First-principles data

## Ti4AlGeC2 (P-6m2)
r²SCAN results
ρ(300 K): 18.3 μΩ cm

## YB2C (Pmma)
r²SCAN results
atomic volume: 11.2 Å^3/atom

## Na3PO4 (tribasic sodium phosphate) (I-42m)
r²SCAN+rVV10 results
magnetic moment per atom: 0.00 μ_B/atom

## Cs2LiCrCl6 (Fm-3m)
r²SCAN+rVV10 results
magnetic moment per atom: 0.00 μ_B/atom

## ScPtBe (Cmcm)
r²SCAN results
magnetic moment per atom: 0.00 μ_B/atom

## Pd2SeI2 (I-4m2)
HSE results
theoretical direct gap E_g^dir: 1.48 eV

## ScHfCuZn (P4mm)
GGA-PBEsol results
mass density: 8.58 g cm⁻³
electronic density of states at the Fermi level N(E_F): 1.12 per eV per atom

## Zr2WGe2 (P4/mbm)
r²SCAN results
atomic volume: 17.8 Å^3/atom

## Ca(SCN)2 (calcium thiocyanate) (P21/c)
HSE results
theoretical energy band gap: 4.57 eV

## Li5Pd4 (P-3m1)
r²SCAN results
atomic volume: 13.3 Å^3/atom

## ZnPdPt2O6 (Cmmm)
r²SCAN results
atomic volume: 11.1 Å^3/atom

## BaZnAsP (Imm2)
HSE results
theoretical direct gap E_g^dir: 0.47 eV